TaC(100) (Fm3̄m)/CaS(100) (Fm3̄m) by r²SCAN+rVV10 (remark: this method failed a lab check: work of separation) => work of separation 0.64 J m-2
RbO(001) (Immm)/PdSe₂(001) (Pbca) by r²SCAN+rVV10 => work of separation 0.53 J m-2, shortest distance across the interface 3.46 Å, interface dipole potential -3.37 eV
AgGaSe₂(110) (I4̄2d)/Li₂CN₂(100) (I4/mmm) by r²SCAN+rVV10 => work of separation 0.35 J m-2, shortest distance across the interface 2.00 Å, interface dipole potential 1.09 eV
Ta₂O₅(111) (C2/c)/Sr₂Si(100) (Pnma) by r²SCAN+rVV10 => work of separation 1.69 J m-2, shortest distance across the interface 2.23 Å, interface dipole potential 2.57 eV
ZnTiO₃(0001) (R3̄)/Mg₄Nb₂O₉(0001) (P3̄c1) by r²SCAN+rVV10 => work of separation 2.25 J m-2, shortest distance across the interface 2.16 Å, interface dipole potential 1.07 eV
CoAl(110) on B-ended MgB2(10−14) (aluminium diboride structure) by r²SCAN+rVV10 => work of separation 2.93 J m-2, metal–substrate work of adhesion W_a (not exceeding 2σ_metal) 2.93 J m-2, angle of contact 84 degrees, metal–substrate distance 1.27 Å
ScAl₃(111) (Pm3̄m)/CaGe₂O₅(100) (P1̄) by r²SCAN+rVV10 (remark: this method failed a lab check: work of separation) => work of separation 1.70 J m-2
Pt₂Ge₃(100) (Pnma)/MoTe₂(0001) (P6₃/mmc) by r²SCAN+rVV10 (remark: this method failed a lab check: work of separation) => work of separation 1.10 J m-2
CoPt(101) (P4/mmm)/TaB₂(0001) (P6/mmm) by r²SCAN+rVV10 => work of separation 5.27 J m-2, shortest distance across the interface 2.44 Å, work function of CoPt minus that of TaB₂ 0.19 eV
SrY₂O₄(001) (Pnma)/Cu₂HgSiSe₄(110) (Pmn2₁) by r²SCAN+rVV10 => work of separation 0.67 J m-2, shortest distance across the interface 1.86 Å, interface dipole potential -0.78 eV
Rh(100) (Fm3̄m)/Ag₂O₃(010) (Fdd2) by r²SCAN+rVV10 (remark: this method failed a lab check: work of separation) => work of separation 4.81 J m-2
In(101) on NaF(110) (rock salt structure) by r²SCAN+rVV10 (remark: this method failed a lab check: a work of adhesion's change between two substrates) => work of separation 0.42 J m-2, metal–substrate work of adhesion W_a (not exceeding 2σ_metal) 0.42 J m-2, angle of contact 101 degrees